First-principles data

F atom loss from gaseous RhF(NH₂) to form Rh(NH₂) by PBE0-D3(BJ)//ωB97X-D3(BJ) (remark: not checked against measurements; a ground state's spin is unsure) -> D_0 4.21 eV
gas-phase dissociation Me2S2 → CH3SS + CH3, parent molecule: dimethyl disulfide by CCSD(T)//ωB97X-D3(BJ) (remark: not checked against measurements) -> D_0 2.46 eV
gas-phase dissociation Mg(SMe)2 → Mg(SMe) + SMe by CCSD(T)//ωB97X-D3(BJ) (remark: not checked against measurements) -> D_0 3.23 eV
CoI(CO) + CO dissociation channel of the isolated CoI(CO)₂ molecule by B2GP-PLYP-D3(BJ)//ωB97X-D3(BJ) (remark: not checked against measurements) -> D_0 0.99 eV
gas-phase dissociation SnF4(SMe2) → SnF4 + Me2S by PBE0-D3(BJ)//ωB97X-D3(BJ) (remark: not checked against measurements) -> D_0 1.03 eV
F atom loss from gaseous YF₃ to form YF₂ by r²SCAN-D4//ωB97X-D3(BJ) (remark: not checked against measurements) -> D_0 6.64 eV
gas-phase dissociation HfF4(NCMe) → HfF3(NCMe) + F, NCMe: acetonitrile by r²SCAN-D4//ωB97X-D3(BJ) (remark: not checked against measurements) -> D_0 6.32 eV
gas-phase dissociation AlMe3(SMe2) → AlMe3 + Me2S by CCSD(T)//ωB97X-D3(BJ) (remark: not checked against measurements) -> D_0 0.73 eV
the gas-phase dissociation BH3(PMe3) → BH2(PMe3) + H by CCSD(T)//ωB97X-D3(BJ) (remark: not checked against measurements) -> D_0 3.92 eV
homolytic cleavage of the La–Cl bond in gaseous LaCl by ωB97M-V//ωB97X-D3(BJ) (remark: not checked against measurements; includes a large, rough spin-orbit shift; a ground state's spin is unsure; spin-contaminated; an atom's spin-orbit lowering may be too small) -> D_0 5.11 eV
gas-phase dissociation TaF4(NHMe) → TaF3(NHMe) + F by PBE0-D3(BJ)//ωB97X-D3(BJ) (remark: not checked against measurements) -> D_0 6.16 eV
GeH + GeH₃ dissociation channel of the isolated GeH(GeH₃) molecule by r²SCAN-D4//ωB97X-D3(BJ) (remark: not checked against measurements) -> D_0 2.27 eV
gas-phase dissociation SnCl2(NCMe) → SnCl(NCMe) + Cl, NCMe: acetonitrile by r²SCAN-D4//ωB97X-D3(BJ) (remark: not checked against measurements) -> D_0 4.07 eV
gas-phase dissociation HfCl4(OMe2) → HfCl4 + Me2O by B2GP-PLYP-D3(BJ)//ωB97X-D3(BJ) (remark: not checked against measurements) -> D_0 0.83 eV
vapor-phase W(PH₃) splitting into one tungsten atom and PH₃ by ωB97M-V//ωB97X-D3(BJ) (remark: not checked against measurements; includes a large, rough spin-orbit shift; a ground state's spin is unsure; the neutral has a lower form) -> D_0 0.97 eV
gas-phase dissociation CF3COMe → CF3C(O)CH2 + H, parent molecule: 1,1,1-trifluoroacetone by ωB97M-V//ωB97X-D3(BJ) (remark: not checked against measurements) -> D_0 4.06 eV
Mo(OAc)₂ + OAc dissociation channel of the isolated Mo(OAc)₃ molecule by PBE0-D3(BJ)//ωB97X-D3(BJ) (remark: not checked against measurements) -> D_0 3.96 eV
gas-phase dissociation RhCp(PF3) → RhCp + PF3 by ωB97M-V//ωB97X-D3(BJ) (remark: not checked against measurements; a ground state's spin is unsure) -> D_0 1.75 eV
CF₃ + CHF dissociation channel of the isolated CF₃CHF molecule, parent molecule: 1,2,2,2-tetrafluoroethyl radical by B2GP-PLYP-D3(BJ)//ωB97X-D3(BJ) (remark: not checked against measurements) -> D_0 3.91 eV
Br atom loss from gaseous SbOBr₂ to form SbOBr by PBE0-D3(BJ)//ωB97X-D3(BJ) (remark: not checked against measurements) -> D_0 1.40 eV
Cl atom loss from gaseous CCl₃I to form CCl₂I by ωB97M-V//ωB97X-D3(BJ) (remark: not checked against measurements) -> D_0 2.90 eV
gas-phase dissociation Si(SiMe3)F2 → Si(SiMe3)F + F by CCSD(T)//ωB97X-D3(BJ) (remark: not checked against measurements) -> D_0 5.55 eV
the gas-phase dissociation WF3Cl3 → WF3Cl2 + Cl by ωB97M-V//ωB97X-D3(BJ) (remark: not checked against measurements) -> D_0 2.45 eV
gas-phase dissociation MoEt → Mo + C2H5 by ωB97M-V//ωB97X-D3(BJ) (remark: not checked against measurements) -> D_0 1.82 eV
the gas-phase dissociation CoOCl → CoO + Cl by ωB97M-V//ωB97X-D3(BJ) (remark: not checked against measurements) -> D_0 3.96 eV
the gas-phase dissociation CF2Br → CF2 + Br by ωB97M-V//ωB97X-D3(BJ) (remark: not checked against measurements) -> D_0 1.27 eV
the gas-phase dissociation i-C3F7 → C3F6 + F, parent molecule: heptafluoroisopropyl radical by ωB97M-V//ωB97X-D3(BJ) (remark: not checked against measurements) -> D_0 2.83 eV
I atom loss from gaseous CCl₃I to form CCl₃ by PBE0-D3(BJ)//ωB97X-D3(BJ) (remark: not checked against measurements) -> D_0 1.51 eV
the gas-phase dissociation SbCl2(OMe) → SbCl2 + OCH3 by ωB97M-V//ωB97X-D3(BJ) (remark: not checked against measurements) -> D_0 3.05 eV
the gas-phase dissociation RhH(CO)2 → Rh(CO)2 + H by CCSD(T)//ωB97X-D3(BJ) (remark: not checked against measurements) -> D_0 2.99 eV
gas-phase dissociation Mo(PhEt)(CO)3 → Mo(CO)3 + PhEt, PhEt: ethylbenzene by PBE0-D3(BJ)//ωB97X-D3(BJ) (remark: not checked against measurements) -> D_0 2.69 eV
the gas-phase dissociation CuCl(CNMe) → Cu(CNMe) + Cl, CNMe: methyl isocyanide by ωB97M-V//ωB97X-D3(BJ) (remark: not checked against measurements) -> D_0 5.26 eV